Calculated properties

ZrTiSe₄ (space group P2/m, #10), Re-for-Ti substitution, 1 out of 4
functional: r²SCAN
remark: doubtful: it includes the strain energy of another functional's geometry
substitutional energy: 3.62 eV

PtPd₃Sb (space group C2/m, #12), Ag-for-Pd substitution (next to 6 Pd, 1 Pt and 5 Sb), 1 out of 18
functional: BEEF-vdW
remark: doubtful: it includes the strain energy of another functional's geometry
substitutional energy: 0.57 eV

RuO₂ (ruthenium(IV) oxide) (space group C2/m, #12), Cl-for-O substitution (site 1 of 3), 1 out of 24
functional: r²SCAN+rVV10
remark: doubtful: it includes the strain energy of another functional's geometry
substitutional energy: 1.98 eV

NbVO₅ (space group Pnma, #62), Ge-for-O substitution (site 3 of 4), 1 out of 20
functional: r²SCAN+rVV10
remark: doubtful: it includes the strain energy of another functional's geometry
substitutional energy: 5.72 eV

In₂SnS (space group I-42d, #122), Ge-for-Sn substitution, 1 out of 8
functional: PET-OMAD-S+D3(BJ) (machine-learned potential)
substitutional energy: 0.00 eV

Au₃In₃Sb (space group R-3, #148), Sn-for-In substitution, 1 out of 12
functional: SevenNet-0 (machine-learned potential)
substitutional energy: 0.12 eV

Cu₂ZnGeTe₄ (space group I-42m, #121), vanadium-for-Zn substitution, 1 out of 5
functional: GGA-PBEsol
remark: doubtful
substitutional energy: 1.30 eV

PdAu4Ag4 (space group I4/mmm), Pt substituting for Ag, 1 in 12
functional: vdW-DF3-opt1
remark: doubtful: it includes the strain energy of another functional's geometry
substitutional energy: 0.22 eV

Hf₃C₂Sn (space group P6₃/mmc, #194), Bi-for-Sn substitution, 1 out of 6
functional: SevenNet-l3i5 (machine-learned potential)
substitutional energy: 0.53 eV

Mg₃La₃PdAu₂ (space group P31m, #157), Y-for-La substitution, 1 out of 9
functional: HSE
substitutional energy: -0.06 eV

W4Se3Te5 (space group P3m1), I substituting for Te (site 3 of 5), 1 in 15
functional: r²SCAN+rVV10
substitutional energy: 1.21 eV

Sr2Au3Sn4Ge (space group C222), Ag substituting for Au (5-fold site), 1 in 9
functional: HSE
substitutional energy: 0.60 eV